First-principles data

formula & symmetry & case & functional & result \\
\hline
Na2MnSnS4 & I-4 & +3% biaxial strain in the (001) plane & PBE0 & largest local magnetic moment (spin contribution) 4.470 Bohr magnetons \\
Rh3Ir & Pm-3m & -1.5% uniaxial strain along [001] & optB88-vdW & atomic volume 14.1 Å^3/atom \\